formula, symmetry, theory, result
V4C2N, P2/c, r²SCAN, magnetic moment 0.00 μB per atom
MnGeF6, R-3, GGA-PBEsol, bulk modulus 20 GPa; shear modulus 24 GPa; Young's modulus 51 GPa
VBeSi (vanadium beryllium silicide), Pnma, r²SCAN, bulk modulus 171 GPa
sodium monosulfide (Na2S), P4_2/mmc, r²SCAN, magnetic moment 0.00 μB per atom
CoBeSiO4, I2_12_12_1, r²SCAN, magnetic moment 0.00 μB per atom
Cu2CdSnTe4 (copper cadmium tin telluride), I-4, r2SCAN+rVV10, formation energy -0.24 eV per atom
BSe, R-3m, r²SCAN, volume 17.1 Å³ per atom
Hf5MnTe2 (hafnium manganese telluride), I4/mcm, r2SCAN+rVV10, calculated band gap 0.00 eV